free-standing (010) slab of monoclinic (P21/c) Hf0.5Zr0.5O2 with 6 cation layers, Hf and Zr in alternate planes, with 1 NH3 taken up on each face per 27 Å² cell | r2SCAN+rVV10 (remark: not checked against measurements) | in-plane surface stress τ in the direction of the 5.11 Å cell vector (positive in tension) -0.13 N/m | diagonal component of the surface stress tensor perpendicular to the 5.11 Å lattice vector (tension taken as positive) 1.66 N/m | absolute shear surface stress along the 5.11 Å lattice vector 1.21 N/m